First-principles data

Li₂LaYSe₄ (P2/m, monoclinic) | MGGAC | hole mass (harmonic mean over directions): 0.901 m_e